r²SCAN+rVV10 gives the reaction N-H* + MoCl5 → N-MoCl4* + HCl at a full inhibitor layer of CF3COOH (bound by CF3COOH + NH2* → C2O2F3* + NH3; 3.4 per nm²) on amorphous Si3N4 surface with 4.3 NH2 nm⁻² and 4.3 NH nm⁻² (slab cell with a surface area of 1.16 nm²) (remark: one patch of a glass that a learned potential made; the slab has a lower form) a reacting Mo···N separation at the transition state of 2.07 Å, a reacting N···H separation at the transition state of 1.54 Å, a reacting Mo···Cl separation at the transition state of 2.91 Å and a reacting H···Cl separation at the transition state of 1.41 Å.